- TiCoCa$_3$O$_6$ (space group #167): CHGNet 0.3.0 (machine-learned potential) modulus of rigidity (Hill average) 45.57 GPa, Young's modulus (Voigt–Reuss–Hill average) 119.1 GPa, C$_{11}$ 156.3 GPa, C$_{12}$ 78.30 GPa, C$_{13}$ 60.83 GPa, C$_{33}$ 216.5 GPa
- ordered HgTe$_{0.75}$Se$_{0.25}$ (space group #215): PET-MAD-S 1.6+D3(BJ) (machine-learned potential) modulus of rigidity (Hill average) 10.99 GPa, Young's modulus (Voigt–Reuss–Hill average) 30.35 GPa, C$_{11}$ 49.12 GPa, C$_{12}$ 38.97 GPa, C$_{44}$ 18.32 GPa, ν$_H$ 0.381
- PtRuRe$_2$Si$_2$ (space group #31): SevenNet-0 (machine-learned potential) modulus of rigidity (Hill average) 14.73 GPa, Young's modulus (Voigt–Reuss–Hill average) 42.51 GPa
- Be4Zn6Se3STe6 (space group Pm): PET-MAD-S 1.6 (machine-learned potential) modulus of rigidity (Hill average) 27.23 GPa, Young's modulus (Voigt–Reuss–Hill average) 70.13 GPa, ω$_{max}$(Γ) of the simulation cell 550.6 cm⁻¹, ν$_H$ 0.288, polycrystalline P-wave velocity 4.209 km/s, polycrystalline shear wave velocity 2.298 km/s
- RuNiGeSi (space group Pmn21): DFT (PBEsol) modulus of rigidity (Hill average) 101.8 GPa, Young's modulus (Voigt–Reuss–Hill average) 260.2 GPa, ν$_H$ 0.278, polycrystalline P-wave velocity 6.372 km/s, polycrystalline shear wave velocity 3.534 km/s, Debye temperature from elastic wave velocities 495.1 K
- Sn$_3$SSe$_5$ (space group #8): MACE-MPA-0+D3(BJ) (machine-learned potential) modulus of rigidity (Hill average) 17.38 GPa, Young's modulus (Voigt–Reuss–Hill average) 43.20 GPa, ν$_H$ 0.243
- In$_2$Al$_2$PAs$_2$Sb (space group #65): PET-OMat-S (machine-learned potential) modulus of rigidity (Hill average) 20.16 GPa, Young's modulus (Voigt–Reuss–Hill average) 54.83 GPa, ω$_{max}$(Γ) of the simulation cell 237.0 cm⁻¹, ν$_H$ 0.360, polycrystalline P-wave velocity 4.082 km/s, polycrystalline shear wave velocity 1.909 km/s
- MgZnSnGeO6 (space group R3): rigid-ion Morse (force field) modulus of rigidity (Hill average) 73.73 GPa, Young's modulus (Voigt–Reuss–Hill average) 192.0 GPa, C$_{11}$ 329.7 GPa, C$_{12}$ 129.2 GPa, C$_{13}$ 78.90 GPa, C$_{33}$ 246.9 GPa
- PtRbCsI$_6$ (space group #216): DFT (PBEsol) modulus of rigidity (Hill average) 5.97 GPa, Young's modulus (Voigt–Reuss–Hill average) 15.35 GPa, ω$_{max}$(Γ) of the simulation cell 182.5 cm⁻¹, enthalpy of mixing ΔH$_{mix}$ from the Fm$\bar{3}$m end members Rb$_2$PtI$_6$ and Cs$_2$PtI$_6$ 0.501 meV/atom, ν$_H$ 0.285, polycrystalline P-wave velocity 1.893 km/s
- Zn$_5$S$_2$Se$_2$Te (space group #119): SevenNet-l3i5+D3(BJ) (machine-learned potential) modulus of rigidity (Hill average) 22.23 GPa, Young's modulus (Voigt–Reuss–Hill average) 60.10 GPa, C$_{11}$ 101.6 GPa, C$_{12}$ 40.28 GPa, C$_{13}$ 59.18 GPa, C$_{33}$ 88.65 GPa
- Ga$_2$Ge$_2$O$_7$ (space group #15): SevenNet-l3i5 (machine-learned potential) modulus of rigidity (Hill average) 48.17 GPa, Young's modulus (Voigt–Reuss–Hill average) 122.9 GPa, ν$_H$ 0.276, polycrystalline P-wave velocity 5.714 km/s, polycrystalline shear wave velocity 3.178 km/s, Debye temperature from elastic wave velocities 453.4 K
- ordered PtGe$_{0.5}$Si$_{0.5}$ (space group #11): MACE-MPA-0 (machine-learned potential) modulus of rigidity (Hill average) 56.24 GPa, Young's modulus (Voigt–Reuss–Hill average) 152.1 GPa, ν$_H$ 0.352, polycrystalline P-wave velocity 4.388 km/s, polycrystalline shear wave velocity 2.098 km/s, Debye temperature from elastic wave velocities 279.1 K